DFT results

a Si vacancy with added H near the interface of SiO2 on Si0.75Ge0.25(001) strained to Si, 3.5 Å into the Si0.75Ge0.25 from interface 1; r2SCAN (remark: one site in one model; a nearby site is lower; the defect moves or rebonds away from this site; the same calculation in HSE06 missed its lab check); 0/-1 CTL relative to the Si$_{0.75}$Ge$_{0.25}$ VBM: 0.17 eV